* anti-K2NiF4-type Ba<sub>4</sub>Sb<sub>2</sub>O: DD-r2SCANH with spin-orbit coupling computed band gap 1.25 eV